r2SCAN-D4//ωB97X-D3(BJ) predicts that the gas-phase dissociative ionization e⁻ + Sn(OMe)4 → Sn(OMe)3 + OCH3⁺ (rearranged) + 2 e⁻ (remark: not checked against measurements) has a 0 K thermochemical threshold energy of 10.16 eV. r2SCAN+rVV10 gives HfBr₄ adsorbate on a clean Cu₂O(111) substrate (not dissociated, surface concentration 0.81E14 cm-2) (remark: not checked against measurements; partly dissociated, with a bond stretched by over 18%; the gap nearly closes, so it's sensitive to the cell and method; the surface is metastable, as it has a lower form; a bond of the surface opens) an electronic adsorption energy ΔE_ads, exothermic negative of -4.45 eV. r2SCAN with semicore states predicts that an O atom (bonded to 3 Ga at 1.82 to 2.00 Å) in amorphous Ga₂O₃ (defect-free, melt-quenched sample 4) (remark: such values missed their lab check; a learned potential made the glass) has a ¹⁷O NMR quadrupolar coupling parameter C_Q of 3.88 MHz. DFT (r2SCAN) gives an extra In atom in hydrogenated amorphous silicon, with 10% H (charge +1, Fermi level at mid-gap, mean over cells' lowest sites) (remark: not checked against measurements; a learned potential made the glass) an E_sol (ref. bulk In) of -0.19 eV and a solution energy relative to a free In atom of -2.59 eV.